{"compound": "shorted metal-ferroelectric-metal structure of Pca2_1 Hf0.5Zr0.5O2(001) with Mo(110) as top and bottom electrodes", "system": "8 cation planes thick, ordered alloy, bcc Mo strained to fit the film, abrupt single-domain model, polarization counted from cubic fluorite, with Ti in place of the metal of the electrode's first plane at its top interface, polarized toward the top interface, at the interface that the polarization points away from", "method": "r2SCAN+rVV10", "remark": "not checked against measurements", "N_contacts/A for O(film)–Mo(electrode) [per nm²]": 18.9, "shortest O(film)–Mo(electrode) distance [angstrom]": 2.08, "average O(film)–Mo(electrode) contact distance [angstrom]": 2.19, "N_contacts/A for Zr(film)–Mo(electrode) [per nm²]": 13.9, "shortest Zr(film)–Mo(electrode) distance [angstrom]": 2.93, "average Zr(film)–Mo(electrode) contact distance [angstrom]": 3.36}